DFT results

With r2SCAN, we obtain for amorphous Ta40Zr40Ge20 oxide (remark: a learned potential made the glass) a static dielectric constant of 16.792.

With r²SCAN+rVV10, we obtain for amorphous Hf0.56Ta0.34Ba0.1O2.07 (remark: a learned potential made the glass) a density of 8.494 g/cm³, a Young's modulus of 118.527 GPa, a mean coordination of the cations of 6.523, a mean bond length of 2.178 Å and a formation energy of -3.457 eV/atom.